DFT results

[harmonic transition-state theory on rev-vdW-DF2] reaction Ru(C6H6)(chd)* → Ru(cyclo[CCHCHCHCHCH])(chd)* + H* on Al/Ru-terminated RuAl(110), chd: 1,3-cyclohexadiene (remark: this method missed its lab check on barriers): log10 of the forward rate constant in s⁻¹ (200 °C) = 11.3, log10 of the forward rate constant in s⁻¹ (300 °C) = 11.4, log10 of the forward rate constant in s⁻¹ (400 °C) = 11.6, log10 of the reaction probability per collision from the gas (300 °C) = 0.0